First-principles data

When S diffusion along the Σ17 (410)[001] symmetric tilt grain boundary in fcc Cu is calculated with DFT (r2SCAN) (remark: this method missed its lab check), the Ea along [001], with any defect formation energy included is 0.61 eV and the Ea along [1-40], with any defect formation energy included is 1.40 eV.
When intergranular nitrogen diffusion along the Σ3(112)[1-10] symmetrical tilt boundary in fcc rhodium is calculated with DFT (r2SCAN) (remark: this method missed its lab check), the Ea along [1-10], with any defect formation energy included is 0.44 eV, the Ea along [11-1], with any defect formation energy included is 1.44 eV, the activation energy difference relative to bulk diffusion, along the easiest direction is -0.79 eV and the effective boundary activation energy with segregation, Qgb + E_seg, minus the bulk activation energy (lowest-Q direction) is -1.58 eV.
When Re diffusion along the Σ9 (221)[1-10] symmetric tilt grain boundary in fcc Ir is calculated with DFT-PBEsol (remark: the same calculation in r2SCAN missed its lab check), the Ea along [1-10], with any defect formation energy included is 3.63 eV and the Ea along [11-4], with any defect formation energy included is 3.63 eV.